With optB88-vdW//r²SCAN+rVV10, we obtain for the reaction O-H* + CoCp2 → O-Co(C5H5)* + CpH (CoCp2 = bis(cyclopentadienyl)cobalt) at a full inhibitor layer of acetic acid (bound by AcOH + OH* → C2H3O2* + H2O; 3.4 per nm²) on amorphous SiO2 surface with an OH density of 4.1 nm⁻² (simulation cell cross-section 1.45 nm²) (remark: not checked against measurements; an unconfirmed saddle; one patch of a glass that a learned potential made; the slab has a lower form) a transition-state energy referenced to the reactants at infinite separation of 0.65 eV, a transition-state energy relative to the adsorbed state of 1.45 eV and an ETS(inhibited) − ETS(uninhibited), each at its best site of 0.91 eV.

With r²SCAN + Boltzmann transport with a constant mean free path, we obtain for hexagonal Mg3 Pd1 in No. 194 (at the r2SCAN equilibrium geometry) (remark: not checked against measurements) a transverse ordinary magnetoresistance Δρ/ρ0 (three-axis mean, B × mean free path = 100 T·nm) of 2.8 %, a transverse ordinary magnetoresistance Δρ/ρ0 (three-axis mean, B × mean free path = 1000 T·nm) of 45 %, an orbital magnetoresistance with field parallel to current (average of three axes, B times mean free path = 100 T nm) of 1.6 % and an orbital magnetoresistance with field parallel to current (average of three axes, B times mean free path = 1000 T nm) of 24 %.

Calculations on a Si dangling bond back-bonded to three Si atoms near the HfO2/Si(001) interface (0.6 Å into the Si from interface 1, the upper (001) face of Si against HfO2, total charge 0, reaction: Si• + H2O → Si-OH + H) with r2SCAN (remark: one path at one site in one model; the released atom ends up bonded, not free; an end point may not be fully relaxed; more than one step, with one saddle converged; not checked against measurements) yield an energy of the transition state with respect to the neutral dangling bond plus free H2O of 1.21 eV.

With DD-PBE0, we obtain for O-site vacancy in amorphous quaternary In–Ga–Zn–O, In:Ga:Zn = 2:3:1 (structure 6, 174 atoms per cell, EF = EC, μ = ½E(O2)) (remark: a learned potential made the glass; not checked against measurements; a lower path may be missing) an E_f + Em (lowest formation energy, long-range migration barrier), q = +2 of 4.79 eV.

Calculations on the CCCH2CCHCHCHCH ring adsorbed on Al/Ir-terminated IrAl(110) with r²SCAN+rVV10//rev-vdW-DF2 (remark: the same calculation in rev-vdW-DF2 missed its lab check) yield a formation energy relative to CH4(g) and H2(g) of 10.59 eV.

With scalar-relativistic CCSD(T), we obtain for the F + Tc system (two neutral atoms in free space) (lowest-lying state found, central collision (b = 0), energy in the centre-of-mass frame) (remark: not checked against measurements) a r_min(E = 1000 eV) of 0.4583 Å.

With LAK on r²SCAN geometries, we obtain for a Zn atom (bonded to 4 O; 3.35 Å from the defect) at an O vacancy holding one H (charge +1; as H on metal; the missing O was bonded to 2 In and 1 Zn; nearest metals Zn at 2.1 Å, In at 2.1 Å, In at 2.1 Å, Ga at 3.0 Å and Zn at 3.5 Å) in amorphous InGaZnO4 (cooled at 3 K/ps) (remark: such values missed their lab check; a learned potential made the glass) a ⁶⁷Zn quadrupole coupling C_Q (eQV_zz/h) of -23.1 MHz.

Calculations on the dissociation of InCl(OH)2 into In(OH)2 and Cl in the gas phase with PBE0-D3(BJ)//ωB97X-D3(BJ) (remark: not checked against measurements) yield a bond dissociation energy at 0 K of 3.69 eV.

Calculations on the gas-phase dissociative ionization e⁻ + Zn(MeCp) → Zn + MeCp⁺ + 2 e⁻ with B2GP-PLYP-D3(BJ)//ωB97X-D3(BJ) (remark: not checked against measurements; a ground state's spin is unsure) yield a reaction threshold energy from thermochemistry at 0 K of 8.50 eV.

Calculations on a rearranged form of bare monoclinic HfO2(001), after adsorbing 2.8 HBr per nm² (1.05 nm² cell) with r²SCAN+rVV10 (remark: from a provisional projection) yield a ⟨ICOHP⟩ of Br–Hf bonds, added Br bound to 2 Hf of -2.91 eV and an ICOBI_avg (Br–Hf) for added Br with 2 Br–Hf bonds of 0.48.

With B3LYP-D4/C-PCM, we obtain for the SiF3-H + H2O2 reaction (Si–H oxidation, aqueous) (3 additional explicit water molecules, 1 M etchant, stepwise oxidation) (remark: this method missed its lab check) a Gibbs free energy increase at 25 °C between the two points that define the ωB97M-V barrier of 55.7 kJ/mol.

With r²SCAN+rVV10, we obtain for B-doped wurtzite Al0.75Sc0.25N with B on 8.33% of cation sites ((0001) film, in-plane biaxial strain +2%, a single quasi-random Al32Sc12B4N48 configuration) (remark: this method missed its lab check) a k_t² of 25.8 %.

With ωB97M-V//ωB97X-D3(BJ), we obtain for gaseous As(OMe)2 (name: dimethoxoarsenic) an As 4p character of the excess-electron orbital in the relaxed anion of 90 %, an O 2p character of the excess-electron orbital in the relaxed anion of 5 % and a root-mean-square radius of the excess electron's orbital at the optimized anion geometry of 1.8 Å.

With r2SCAN, we obtain for tungsten atom replacing rhodium at the Σ3 [1-10](112) symmetric tilt grain boundary in RhAl of CsCl type (0.87 nm² per solute atom) (remark: not checked against measurements) a solute-induced change in the work of separation per solute atom in the Rice-Wang model, solute staying where cleavage leaves it (negative = embrittling) of 1.24 eV, a W_sep(segregated) − W_sep(clean), as-cleaved solute position of 0.23 J m⁻² and a ΔE_seg,surf vs substitutional site in bulk RhAl, as-cleaved solute position, negative if bound of 0.71 eV.

Calculations on an ordered alloy with Y on 1 of 8 Al sites in AlN in P63mc (wurtzite structure, neutral Al7YN8 cell of symmetry P3m1, in tension along [0001], other stresses relaxed) with r2SCAN yield a volumetric strain at a tensile strain of 13.8% of 9.0 % and a volumetric strain at a tensile strain of 15% of 10.3 %.

Calculations on gaseous WH2Cl3⁺ (singlet, cation of: trichlorodihydridotungsten) with ωB97X-D3(BJ) yield a widest Cl–W–H angle of 127 deg and an angle H-W-H of 59 deg.